Calculated properties

formula  space group  case  theory  remark  specific surface energy [J/m2]
RbHoS2(11-20)  R-3m, No. 166  d_slab = 6.0 Å  SevenNet-l3i5 (machine-learned potential)  not the ground state  0.66
YTiNbIr2(100)  I-4m2, No. 119  d_slab = 4.3 Å  HSE06  doubtful: it includes the strain energy of another functional's geometry  1.96
B2 VRu  Pm-3m  (110) surface, 12.6 Å film  r2SCAN+SOC  -  2.46
Pt5Ni7(001)  C2/m, No. 12  d_slab = 5.5 Å  HSE06  doubtful: it includes the strain energy of another functional's geometry  2.02
Ru2Ir2CuAl3(11-20)  R-3m, No. 166  d_slab = 8.4 Å  PBEsol  -  2.49
In4GaP4As(010)  Imm2, No. 44  d_slab = 6.2 Å  HISS  doubtful: it includes the strain energy of another functional's geometry  0.81
TaAs2  I4/mmm  (100) surface, 10.2 Å film  PET-OMat-S (machine-learned potential)  -  1.17
Rh5Al(110)  P4/mmm, No. 123  d_slab = 7.7 Å  MS-PBEl  doubtful: it includes the strain energy of another functional's geometry  2.43
Nb3N(100)  Pnma, No. 62  d_slab = 8.2 Å  HSE06  doubtful: it includes the strain energy of another functional's geometry  2.51
Cu2ZnO3(100)  Pmmn, No. 59  d_slab = 7.8 Å  r2SCAN+rVV10  -  1.14
LiScIrSb(110)  F-43m, No. 216  d_slab = 6.8 Å  PBEsol  -  1.26
BaNiCu2  R-3m  (11-20) surface, 8.3 Å film  PBEsol  -  1.05
Ba2Sr3Pd(100)  Immm, No. 71  d_slab = 6.6 Å  PBEsol  -  0.50
Ti2Co(100)  I4/mcm, No. 140  d_slab = 5.8 Å  PET-MAD-S 1.6 (machine-learned potential)  -  2.43
ZrTiSi2  Pmn21  (100) surface, 7.4 Å film  LDA  doubtful: it includes the strain energy of another functional's geometry  2.20
Sr3BeN2O(110)  P4/mmm, No. 123  d_slab = 5.3 Å  BEEF-vdW  doubtful: it includes the strain energy of another functional's geometry  0.55